La3GaSe2 (lanthanum gallium selenide) (space group Fddd), neutral gallium vacancy, μ_Ga at the Ga-rich limit by r2SCAN+rVV10 -> formation energy 1.46 eV
Ba2Hf7O16 (barium hafnium oxide) (space group R-3), neutral oxygen vacancy, μ_O at the O-rich limit by r²SCAN -> formation energy 6.60 eV
HfRh2Sn2 intermetallic (space group I4/mmm), neutral hafnium vacancy, μ_Hf at the Hf-rich limit by r²SCAN -> formation energy 1.66 eV
Ag4SnTe5 (silver tin telluride) (space group I4/m), neutral silver vacancy, μ_Ag at the Ag-rich limit by r2SCAN+rVV10 -> formation energy 0.60 eV
Zr8N5 (zirconium nitride) (space group C2/m), neutral nitrogen vacancy, μ_N at the N-rich limit by r²SCAN -> formation energy 3.38 eV
Lu2Sn2O7 (space group Fd-3m), neutral Lu vacancy, Lu-rich by r²SCAN -> formation energy 13.69 eV
Ba3LaS4 (barium lanthanum sulfide) (space group P2/c), neutral sulfur vacancy, μ_S at the S-rich limit by r2SCAN+rVV10 -> formation energy 5.39 eV
Mg3ZnTe4 (space group P-43m), neutral Zn vacancy, Zn-rich by r²SCAN -> formation energy 3.37 eV
ZnGaPS (space group P3m1), neutral gallium vacancy, μ_Ga at the Ga-rich limit by r²SCAN -> formation energy 4.08 eV
PtGeSe (space group Pca21), neutral Se vacancy, Se-rich by r²SCAN -> formation energy 3.23 eV
Ho2Ru3Ga9 (space group Cmcm), neutral Ga vacancy, Ga-rich by r²SCAN -> formation energy 1.88 eV
Zr3Pd4 intermetallic (space group R-3), neutral palladium vacancy, μ_Pd at the Pd-rich limit by r²SCAN -> formation energy 1.49 eV